DFT results

PBE+D3(BJ) run on MgSn2ZnO4 in P4mm finished: computed lowest direct band-gap energy E_dir = 1.523 eV
r2SCAN run on MgGeAs2 in No. 122, lattice parameters set to CdGeAs2 values finished: computed lowest direct band-gap energy E_dir = 1.049 eV